According to SCAN, Ge at the Sb position (Ge_Sb) (next to 4 Al) in ordered Ga0.25Al0.75P0.25Sb0.5As0.25 (Pm) (1 out of 8) has a calculated widest gap near the Fermi level of 0.736 eV and a calculated gap between filled and empty levels of 0.000 eV.
According to DFT (PBEsol), a rock-salt SnSb(001) slab (15.2 Å thick layer) has a mean distance to the nearest neighbour of 2.956 Å, a distance between the film's outermost nuclei of 12.11 Å and a shortest distance between two atoms of 2.910 Å.
At the DFT (PBE) level, ordered Cd0.2Zn0.8S0.8Te0.2 (Cm) shows a lattice constant a of 6.957 Å, a lattice constant b of 4.017 Å and a lattice constant c of 16.67 Å.
According to SevenNet-l3i5 (machine-learned potential), a neutral Si-on-Ge antisite in GeSi2O6 (C2) (36-atom cell, from the pure elements) has a defect formation energy of -3.58 eV.